Computed values

GFN1-xTB (tight binding) run on GaAl2BP4 (space group Pmm2), at 1.5 GPa finished: cell volume per atom = 18.8 Å³ per atom